Computed values

Within DFT-LDA, MgScAl6 (P4/mmm) (remark: doubtful: it includes the strain energy of another functional's geometry) is found to have an E_form of -0.22 eV atom⁻¹.
Within PET-OMat-S (machine-learned potential), HfCo4Ge3 (I4/mmm, no. 139) is found to have an E_form of -0.25 eV atom⁻¹.
SrTa2O6 (P4/mmm, no. 123) was studied in TPSS (remark: doubtful), where its hole effective mass (harmonic mean over directions) equals 1.431 m₀.
Zr4TaGe3 (I4/mcm, no. 140) was studied in vdW-DF3-opt1, where its mean density of states in a window of roughly ±0.4 eV centred on E_F equals 0.662 states/eV per atom.
Sr2YScCu4Zn4 (C2/m, no. 12) (in the Sr2YScAu4Zn4 lattice) was studied in r²SCAN+rVV10+SOC, where its mean density of states in a window of roughly ±0.4 eV centred on E_F equals 0.727 states/eV per atom.
Within PET-OMat-S (machine-learned potential), LaCsSe2 (R-3m) is found to have a bulk modulus B_0 of 30 GPa.
Within optPBE-vdW, RhNiCu2Al4 (Imma, no. 74) (remark: doubtful: it includes the strain energy of another functional's geometry) is found to have a relative energy vs. Amm2 ordering of 0.118 meV/atom.
C26H8Br2F14N2O4 (P-1, no. 2) was studied in r²SCAN+D4 (remark: doubtful: it includes the strain energy of another functional's geometry), where its E_form equals -0.73 eV atom⁻¹.
ordered In0.625Ga0.375As (Pmm2, no. 25) was studied in r²SCAN, where its computed E_gap equals 0.17 eV.
Within HSE, WIrNi2Ge2 (P4mm, no. 99) is found to have an E_form of -0.03 eV atom⁻¹.
Ba2Mn2O5 (P4/mmm, no. 123) was studied in r²SCAN (remark: not the ground state), where its magnetic moment equals 0.89 μB/atom.
ordered Ga0.5In1.5NSb (Pm, no. 6) was studied in rev-vdW-DF2, where its spectral reflectance at 589 nm equals 59.84 %, its n at 589 nm equals 2.136, its extinction coefficient at 589 nm equals 3.382, its n at 193 nm equals 1.071 and its extinction coefficient at 193 nm equals 1.856.
Within GGA-PBEsol, NaYIn2Cl6 (R3) is found to have a Hill shear modulus of 5.79 GPa, a Hill Young's modulus E_H of 15.67 GPa, an elastic stiffness coefficient c11 of 31.42 GPa, an elastic stiffness coefficient c12 of 22.27 GPa and an elastic stiffness coefficient c13 of 13.31 GPa.
Bi2GeN2O2 (P-3m1, no. 164) was studied in r²SCAN, where its mean atomic volume equals 17.4 Å3/atom.
Within GGA-PBEsol, LaLu5IrSe2 (Amm2, no. 38) (remark: without LO-TO splitting) is found to have a highest Γ-point phonon frequency of 154 cm-1.
Cs2AgCuBr6 (I4/mmm, no. 139) ((001) plane strained biaxially by +2%) was studied in GGA-PBEsol, where its strain energy per atom equals 3.716 meV/atom and its avg. in-plane stress (+ = tension) equals 0.960 GPa.